| Crystal | Symmetry | System | Method | Remark | Result |
|---|---|---|---|---|---|
| dimolybdenum carbide | Pbcn | K diffusing by the vacancy mechanism, on the Mo site, paired with a V_Mo, axes a < c < b | r²SCAN | - | Bader charge of K (at the transition state) 0.56 e; magnetic moment of K (at the transition state) 0 μB; relaxation volume (at the transition state) 7.6 Å³; shortest K-C distance (at the transition state) 2.36 Å; shortest K-Mo distance (at the transition state) 2.77 Å |
| one K atom on free-standing monolayer 1H-MoTe2 with one Mo vacancy | - | where it lands | r2SCAN+rVV10 | - | Bader charge of K 0.87 e; Hirshfeld moment of K 0.02 μB; net spin moment 5 μB; shortest K-Te distance 3.41 Å |
| trimolybdenum silicide | Pm-3n | K(Si) | r²SCAN | - | Bader charge of K 0.37 e; magnetic moment of K 0 μB; relaxation volume 10.7 Å³; shortest K-Mo distance 2.84 Å |
| nickel monoaluminide | Pm-3m | K(Al) | r²SCAN | - | Bader charge of K 0.48 e; magnetic moment of K 0 μB; relaxation volume 14.5 Å³; shortest K-Ni distance 2.66 Å; shortest K-Al distance 2.93 Å |
| rhodium aluminide | Pm-3m | K diffusing by the vacancy mechanism, substitutional on the Al site, paired with V_Al | r²SCAN | - | Bader charge of K (at the transition state) 0.53 e; magnetic moment of K (at the transition state) 0 μB; relaxation volume (at the transition state) 12.7 Å³; shortest K-Rh distance (at the transition state) 2.67 Å; shortest K-Al distance (at the transition state) 3.00 Å |
| added K atom in a-Ta40W35Si25 | - | relaxed from the largest voids, site-averaged | r²SCAN | a learned potential made the glass | Bader charge of K (at the easiest hop's saddle) 0.40 e; Bader volume of K (at the easiest hop's saddle) 13.1 Å³; magnetic moment of K (at the easiest hop's saddle) 0 μB; distance from K to its nearest atom (at the easiest hop's saddle) 2.51 Å |
| added K atom in a-Ta39Al14N47 | - | relaxed from the largest voids, site-averaged | r²SCAN | a learned potential made the glass | Bader charge of K (at the easiest hop's saddle) 0.66 e; Bader volume of K (at the easiest hop's saddle) 14.7 Å³; magnetic moment of K (at the easiest hop's saddle) 0 μB; distance from K to its nearest atom (at the easiest hop's saddle) 2.47 Å |